Calculated properties

compound; symmetry; system; method; remark; minimum distance from Ba to its nearest neighbors [Å]
BaPd2CSe; P4mm; under biaxial strain of +2% in the (100) plane, other dimensions fixed; PBEsol; doubtful; 3.213